## Q³ α-cristobalite SiO2(101) surface (4.9 SiOH nm⁻²), band of the skeletal bend at N bonded to two C and Hf (mixed with the Hf-N stretch of N bonded to two C and Hf; bend of OH bonded to Hf and Zr; one mode per cell) at the reacting site after the step Zr-O-H* + Hf(NMe2)4 → Zr-O-Hf(NMe2)3* + HNMe2 (earlier: ZrCl4 binds at O-H and loses Cl as HCl, then H2O replaces the grafted group's Cl with OH, releasing HCl (three times)), 1.6 nm² cell
r²SCAN+rVV10 results
remark: such values missed their lab check in r2SCAN+rVV10; the product may have lower forms
harmonic wavenumber: 489 cm-1
harmonic wavenumber with D in place of H: 428 cm-1